With RPBE, we obtain for a two-dimensional (2D) nanosheet of ZrSnSe4 (biaxial strain ε∥ = -1.2%) a work function of 5.8 eV.

With LDA, we obtain for monoclinic VSnS4 (C2/m) (+0.8% uniaxial deformation along [001]) a density of states within about 0.2 eV of the Fermi level of 0.565 states/eV per atom, a largest spin moment on one atom of 0.001 μB, a spin polarisation near the Fermi level of 25.99 %, an energy relative to the unstrained cell of 0.526 meV/atom and a uniaxial stress, positive in tension of 1.044 GPa.

Calculations on trigonal SnGe2 (P-3m1) with PBE (remark: doubtful) yield a density of states within about 0.2 eV of the Fermi level of 0.067 states/eV per atom.

Calculations on orthorhombic Ba3HfTi2O9 (Pmm2) with r²SCAN (remark: doubtful) yield a hole mass (harmonic mean over directions) of 1.304 m_e.

With PBE, we obtain for tetragonal Li2BiSbO6 (P4/m) (pressurized to 12 GPa) a mean electron mass of 0.23 m_e.

With MACE-MPA-0 (machine-learned potential), we obtain for monoclinic Mo3FeN4 (P2/m) an energy of formation of -0.3 eV/atom.

With PET-OMAD-S+D3(BJ) (machine-learned potential), we obtain for orthorhombic WMo2Si6 (C222) a volume of 13 Å³/atom.

Calculations on rhombohedral Bi2TiAlO6 (R3) with MACE-MPA-0 (machine-learned potential) yield a shear modulus (Hill average) of 42.58 GPa, a Young's modulus (Hill average) of 113.6 GPa, an elastic constant C11 of 210.3 GPa, an elastic constant C12 of 121.5 GPa, an elastic constant C13 of 63.29 GPa and an elastic constant C33 of 148.1 GPa.

Calculations on a sheet of In5GaSe6 (-1.5% biaxial strain in its plane) with r²SCAN (remark: doubtful) yield an ionization energy of 6.3 eV.

With revTPSS, we obtain for YScGa2O6 (P-3m1) (-3% biaxial strain in the (10-10) plane) a theoretical band gap of 3.0 eV.

With r²SCAN, we obtain for orthorhombic HfTaTi2O8 (Pmmm) a volume of 11 Å³/atom.

Calculations on monoclinic WSiC2 (Cm) (+0.5% uniaxial deformation along [100]) with PET-OMAD-S (machine-learned potential) yield a volume of 12 Å³/atom.

Calculations on LaLuO3 (P3m1) (+2% uniaxial strain along [0001]) with PBEsol yield a mean transverse strain of -0.454 %.

Calculations on anti-Ruddlesden-Popper Sr4Sb2O with PBE yield an elastic constant C13 of 22.22 GPa, an elastic constant C33 of 72.33 GPa, an elastic constant C44 of 24.00 GPa, a Poisson's ratio (Hill average) of 0.226, a longitudinal speed of sound in a polycrystal of 4.104 km/s and a transverse speed of sound in a polycrystal of 2.442 km/s.

With LDA, we obtain for rhombohedral Cu2PF (R-3m) (pressurized to 6 GPa) a density of states within about 0.2 eV of the Fermi level of 0.296 states/eV per atom and a mean Fermi velocity of 6.492 10⁵ m/s.

With PBEsol, we obtain for hexagonal In7Bi (P-6m2) a volume of 26 Å³/atom.

With LDA, we obtain for Zn7S6Se (R3m) an energy of formation of -0.9 eV/atom.

With PBE, we obtain for monoclinic In2Al2PSbAs2 (C2) (at the lattice parameters of In2Ga2PSbAs2) a mean distance to the nearest neighbour of 2.511 Å and a mean distance from the Al site to its 4 nearest neighbours of 2.521 Å.

With LDA, we obtain for tetragonal Ba2ZrHfO6 (P4/mmm) (input space group Pmmm, No. 47) a theoretical band gap of 3.1 eV.

Calculations on monoclinic BaScGa8 (C2/m) with SCAN (remark: doubtful: it includes the strain energy of another functional's geometry) yield an energy of formation of -0.4 eV/atom.

With r²SCAN, we obtain for hexagonal TiMoN2 (P-6) (-0.8% (0001) biaxial strain) a strain normal to the (0001) plane of 0.441 %.

Calculations on orthorhombic Ba2SrTi3O9 (Cmmm) (+1.2% uniaxial deformation along [100]) with rigid-ion Morse (force field) yield an energy relative to the unstrained cell of 1.300 meV/atom and a uniaxial stress, positive in tension of 2.762 GPa.

With PET-MAD-S 1.6 (machine-learned potential), we obtain for tetragonal Ga2BC2 (I4/mmm) a volume of 11 Å³/atom.

With PBE, we obtain for diamond-cubic Ge (Fd-3m) a shear modulus (Hill average) of 44.70 GPa, a Young's modulus (Hill average) of 107.2 GPa, an elastic constant C11 of 104.2 GPa, an elastic constant C12 of 37.06 GPa, an elastic constant C44 of 54.15 GPa and a Poisson's ratio (Hill average) of 0.199. When it is measured, the shear modulus is 53 GPa, the Young's modulus is 141 GPa (orientation average), the C11 is 129 GPa (cubic, single crystal, 298 K), the C12 is 48.23 GPa (single crystal, 298 K), the C44 is 67 GPa (single crystal, 293 K, ultrasonic) and the Poisson's ratio is 0.28.